First-principles data

Crystal, Symmetry, Case, Theory, Remark, Result
MgTi3, "Pm-3m, No. 221", (100) face, r²SCAN, -, surface energy 1.54 J m-2
Rb3Sn4, "Immm, No. 71", (001) face, r²SCAN, -, ΔE_ads of undissociated H2O at the r²SCAN level -0.57 eV
SmMgCo, "Cmcm, No. 63", -, r²SCAN, -, ρ_calc 5.69 g/cm^3; E_hull (compound itself excluded from the hull) 28 meV per atom; DOS at E_F 0.43 per eV per atom
Ni3ZnB2, "C2/m, No. 12", (001) face, r²SCAN, "on (001), C next to Ni, O to Zn", r2SCAN E_act for surface dissociation of CO2 (gas-phase initial state) 0.228 eV
CaNb2Ir2, "I4/mmm, No. 139", -, r²SCAN, -, modulus of rigidity 55 GPa; E 147 GPa
Ta2VC3, "P-3m1, No. 164", -, r²SCAN, -, volume per atom 10.5 A^3/atom
Pt5HgP, "P4/mmm, No. 123", (112) face, r²SCAN, -, vacuum work function 5.25 eV
ordered Zr0.75Ti0.25N, "Cmmm, No. 65", -, r²SCAN, 100% if the elements aren't told apart, relative area of the most exposed facet family in the Wulff construction 67 %
GdRhTe, "F-43m, No. 216", -, r2SCAN+rVV10, -, ρ_calc 9.32 g/cm^3; E_hull (compound itself excluded from the hull) -54 meV per atom; E_coh 5.42 eV per atom
SnSiO3, "P2/c, No. 13", -, r2SCAN+rVV10, -, magnetic moment per atom 0.00 μB/atom
ordered AgCd0.5Zn1.5GaS4, "P1, No. 1", -, r2SCAN+rVV10, -, volume per atom 20.9 A^3/atom
Pt5Be3, "P4/mmm, No. 123", (102) face, r²SCAN, -, surface energy 2.00 J m-2
NaScTe2, "R-3m, No. 166", (10-14) face, r²SCAN, -, adsorption energy E_ads of O at the r2SCAN level 0.618 eV; *OOH adsorption energy ΔE from r2SCAN 3.48 eV; r²SCAN adsorption energy difference ΔE_O − ΔE_OOH -2.87 eV
half-Heusler ScNiSb, "F-43m, No. 216", -, r2SCAN+rVV10, -, magnetic moment per atom 0.00 μB/atom
TlBa16Cu31O32, "C2/m, No. 12", (010) face, r²SCAN, -, surface energy 0.64 J m-2
SrBiVO5, "P-1, No. 2", -, GGA-PBEsol, -, volume per atom 15.7 A^3/atom
BaInIO6, "P312, No. 149", -, HSE, -, calculated E_g 4.19 eV
GdNi2Zn3, P6/mmm, (10-10) surface, RPBE, -, E_ads(H) from RPBE -0.524 eV; CO adsorption energy (RPBE) -1.12 eV; energy of adsorption of H minus that of CO using the Hammer–Hansen–Nørskov revised PBE (RPBE) functional 0.59 eV
CuZn2GaS4, I-42m, -, r2SCAN+rVV10, -, ρ_calc 4.31 g/cm^3; E_hull (compound itself excluded from the hull) 3 meV per atom; E_coh 3.68 eV per atom
Ti4Cr2Ge5, "Ibam, No. 72", -, r²SCAN, -, bulk modulus B_0 120 GPa
CaHfN2, "P4_32_12, No. 96", "V_N^{0} defect, N-rich conditions", r²SCAN, -, energy of formation 4.23 eV
PdSe, "P4_2/mbc, No. 135", (210) face, r²SCAN, -, surface energy 0.72 J m-2
BaRh, "P-3m1, No. 164", -, r²SCAN, -, largest atom-resolved magnetic moment 0.43 Bohr magnetons; saturation magnetization 0.11 T; absolute value of the spin polarization at E_F 65 %; energy of the lowest non-ferromagnetic order relative to the ferromagnetic state 15 meV per magnetic atom
W6Fe7, "R-3m, No. 166", (0001) face, "the study of a molecule's splitting in DFT (RPBE, on a path from the gas that only a learned potential relaxed)", on the W side of (0001), "activation barrier E_a for dissociating gaseous H2 on the surface, calculated with the RPBE functional 0.00 eV"
Sn5Se7, "C2/m, No. 12", (001) face, r²SCAN, -, ΔE_ads of undissociated CO2 at the r²SCAN level -0.14 eV
ZrTiSb, "I4/mmm, No. 139", -, r²SCAN, -, ρ_calc 6.97 g/cm^3; E_hull (compound itself excluded from the hull) -48 meV per atom; E_coh 5.02 eV per atom; DOS at E_F 0.42 per eV per atom
La2CuSi2, C2/m, -, r²SCAN, -, area-weighted mean surface energy from the Wulff construction 0.87 J m-2; relative area of the most exposed facet family in the Wulff construction 36 %; ECS flatness 1.556; elongation of the Wulff shape 1.05; particle sphericity from the Wulff construction 0.89; E_form (5 nm NP) -0.493 eV per atom
LiHg2GaS4, "I-42m, No. 121", -, r2SCAN+rVV10, -, volume per atom 22.6 A^3/atom
Ti13O22, "P-1, No. 2", -, r²SCAN, the magnetic order is undecided, magnetic moment per atom 0.23 μB/atom
β-Ag3VO4, -, (110) face, r²SCAN, "on (110), nearest to Ag and O", "ΔE‡_diss(H2*, r²SCAN) 0.09 eV; r2SCAN final-state (FS) energy of H2 split into neighbouring adsorbates -0.78 eV; transition-state (TS) energy for H2 splitting at the r2SCAN level -0.06 eV"
K3AsSe3, P213, (100) surface, band alignment in G0W0 (on r2SCAN's bands), about 0.7 eV more on a face of like energy, "IP (G0W0, most stable surface) 5.40 eV; electron affinity from one-shot GW 1.44 eV"
PrAuGa2, "R-3m, No. 166", (01-12) face, r²SCAN, -, ΔE_ads of undissociated CH4 at the r²SCAN level -0.28 eV